LaZn3 [Pmmn]; hybrid DFT (HSE06); formation energy: -0.32 eV per atom
MnTe2 [P-3m1]; rVV10; formation energy: -0.17 eV per atom; vs experiment: MnTe2 (Pa-3): formation enthalpy -125.6 kJ/mol
BaAg2Ge3 [P6/mmm]; DFT (r2SCAN); formation energy: -0.14 eV per atom
Mg4ZnS2Se3 [Imm2]; optB88-vdW (remark: doubtful: it includes the strain energy of another functional's geometry); formation energy: -1.34 eV per atom
MoNb3C2N2 [P3m1]; vdW-DF-cx (remark: doubtful: it includes the strain energy of another functional's geometry); formation energy: -0.89 eV per atom
Cu2ZrBi2 [P-3m1]; hybrid DFT (HSE06); formation energy: -0.16 eV per atom
Y2OH4 [R-3m]; hybrid DFT (HSE06); formation energy: -1.36 eV per atom
In3AlP2N2 [Cmm2]; DFT (PBEsol); formation energy: -0.15 eV per atom
LiAgSO4 [I-4]; DFT-LDA (remark: doubtful: it includes the strain energy of another functional's geometry); formation energy: -1.64 eV per atom
ZrPt2S5Se [P3m1]; rVV10; formation energy: -0.81 eV per atom
Zn2GeO4 [Cmmm]; PBEsol+D3(BJ) (remark: doubtful: it includes the strain energy of another functional's geometry); formation energy: -1.55 eV per atom
LaNiCuSi2 [I-4m2]; TM; formation energy: -0.74 eV per atom
CoPSe [Pmn21]; MACE-MPA-0 (machine-learned potential); formation energy: -0.43 eV per atom
LaAuS2 [Pnnm]; PET-OMat-S (machine-learned potential); formation energy: -1.42 eV per atom
Ca4BiS2I [I4/mmm]; PET-OMAD-S (machine-learned potential); formation energy: -1.57 eV per atom
Mg3Nd [Fm-3m]; DFT (r2SCAN); formation energy: -0.08 eV per atom
Sc3Si2 [P4/mbm]; PET-OMat-S (machine-learned potential); formation energy: -0.73 eV per atom
Hf4AuGeN2 [P-6m2]; DFT (PBEsol); formation energy: -1.21 eV per atom
K2AlF5 [P4/mmm]; DFT (PBEsol); formation energy: -3.27 eV per atom
BaAsO3 [Fm-3m]; DFT-LDA; formation energy: -2.31 eV per atom
Zr3Mo [Imma]; PET-OMAD-S (machine-learned potential) (remark: doubtful); formation energy: 0.11 eV per atom
PtNi2Ga [P4/mmm]; LAK (remark: doubtful: it includes the strain energy of another functional's geometry); formation energy: -0.37 eV per atom
HfPt5Al4 [P4/mmm]; optB88-vdW (remark: doubtful: it includes the strain energy of another functional's geometry); formation energy: -0.97 eV per atom
Sc2TiC2 [C2/c]; DFT (r2SCAN); formation energy: -0.77 eV per atom
Cu2HgSnS2Se2 [Fmm2]; DFT (r2SCAN); formation energy: -0.36 eV per atom
Ba2STe [R3m]; PET-OMAD-S (machine-learned potential); formation energy: -1.61 eV per atom
Zr4B2SbS [P-6m2]; DFT (PBEsol); formation energy: -1.03 eV per atom
Au2Sn [I4/mmm]; DFT (PBEsol); formation energy: -0.12 eV per atom
BiTiO3 [R-3c]; DFT (PBEsol); formation energy: -2.11 eV per atom
KVOBr3Cl [P1]; DFT (r2SCAN) (remark: doubtful: it includes the strain energy of another functional's geometry); formation energy: -1.66 eV per atom
Ti2IrB2 [P4/mbm]; vdW-DF-cx (remark: doubtful: it includes the strain energy of another functional's geometry); formation energy: -1.04 eV per atom
In4As3P [Cm]; DFT (PBEsol); formation energy: -0.19 eV per atom